At the r2SCAN meta-GGA level, Nb2PtNiCu2Al2 [P-4m2] shows a formation energy per atom of -0.39 eV/atom. According to r2SCAN meta-GGA, a two-dimensional structure of Sn₂SeTe (isotropic in-plane strain of -1%) has an electron effective mass m* of 0.16 m_e.